DFT results

Calculations on an In atom (bonded to 6 O; 3.85 Å from the defect) at an O vacancy holding two H (charge +2; as one H on metal and a hydroxyl; the missing O was bonded to 2 Ga and 1 Zn; nearest metals Ga at 1.8 Å, Zn at 2.0 Å, Ga at 2.7 Å, Zn at 3.1 Å and Zn at 3.6 Å) in amorphous InGaZnO4 of low density (5.24 g/cm³) with HSE06 on r²SCAN geometries (remark: such values missed their lab check, which had only other elements; a learned potential made the glass) yield a C_Q(¹¹⁵In) of 229 MHz.
With LAK on r²SCAN geometries, we obtain for an In atom (bonded to 6 O at 2.11 to 2.37 Å) (the lower in coupling of 2 such) in In2O3 (amorphous) (quenched, defect-free, sample ID 3) (remark: such values missed their lab check, which had only other elements; a learned potential made the glass) a C_Q(¹¹⁵In) of -208 MHz.
With DFT-r2SCAN, we obtain for an In atom (bonded to 6 O; 3.14 Å from the defect) at an O vacancy (charge 0; the missing O was bonded to 4 In; nearest metals In at 2.2 Å, In at 2.2 Å, In at 2.4 Å, In at 2.4 Å and In at 3.1 Å) in amorphous In-Ga-Zn oxide (In:Ga:Zn = 4:2:3) (remark: such values missed their lab check, which had only other elements; a learned potential made the glass) a C_Q(¹¹⁵In) of 169 MHz and an EFG asymmetry parameter η of 0.56.
With HSE06 on r²SCAN geometries, we obtain for an In atom (with a share of the trapped electrons; neighbours O at 2.13, 2.15, 2.18 and 2.59 Å; nearest metal In at 2.91 Å; 4.44 Å from the defect) at interstitial H (charge -1; as a hydroxyl; nearest metals Ga at 2.4 Å, In at 2.4 Å, Zn at 2.6 Å, In at 2.8 Å and In at 3.1 Å) in amorphous In-Ga-Zn oxide (In:Ga:Zn = 10:1:1) (remark: such values missed their lab check, which had only other elements; a learned potential made the glass; metals trap two of the electrons, and in HSE06 such forms are almost never as stable as charge +1; includes a lasting rearrangement of the glass) a C_Q(¹¹⁵In) of -266 MHz and an EFG asymmetry parameter η of 0.35.
Calculations on an In atom (bonded to 5 O at 2.07 to 2.32 Å) in amorphous InGaZnO_x (In/Ga/Zn molar ratio 3/1/1) (quenched, defect-free, sample ID 4) with HSE06 on r²SCAN geometries (remark: such values missed their lab check, which had only other elements; a learned potential made the glass; the sign means little, as η is near 1) yield a C_Q(¹¹⁵In) of 212 MHz.
With HSE06 on r²SCAN geometries, we obtain for an In atom (bonded to 5 O; 2.65 Å from the defect) at interstitial H (charge +1; as a hydroxyl; nearest metals Zn at 2.5 Å, In at 2.6 Å, Ga at 2.6 Å, In at 2.7 Å and In at 3.0 Å) in amorphous InGaZnO_x (In/Ga/Zn molar ratio 4/1/1) (remark: such values missed their lab check, which had only other elements; a learned potential made the glass) a C_Q(¹¹⁵In) of -382 MHz.
Calculations on an In atom (bonded to 5 O; 2.74 Å from the defect) at interstitial H (charge -1; as a hydroxyl; nearest metals Ga at 2.3 Å, In at 2.7 Å, In at 2.7 Å, Zn at 3.1 Å and In at 3.2 Å) in amorphous InGaZnO_x (In/Ga/Zn molar ratio 3/1/2) with HSE06 on r²SCAN geometries (remark: such values missed their lab check, which had only other elements; a learned potential made the glass; metals trap two of the electrons, and in HSE06 such forms are almost never as stable as charge +1; includes a lasting rearrangement of the glass) yield a C_Q(¹¹⁵In) of -205 MHz.
Calculations on an In atom (bonded to 6 O at 2.11 to 2.23 Å) in amorphous In-Ga-Zn oxide (In:Ga:Zn = 2:1:2) (defect-free, quenched sample 2) with r²SCAN with semicore states (remark: such values missed their lab check, which had only other elements; a learned potential made the glass) yield a C_Q(¹¹⁵In) of 134 MHz.
With DFT-r2SCAN, we obtain for an In atom (bonded to 5 O at 2.12 to 2.22 Å) in amorphous InGaZnO_x (In/Ga/Zn molar ratio 5/1/3) (quenched, defect-free, sample ID 4) (remark: such values missed their lab check, which had only other elements; a learned potential made the glass) a C_Q(¹¹⁵In) of -185 MHz and an EFG asymmetry parameter η of 0.24.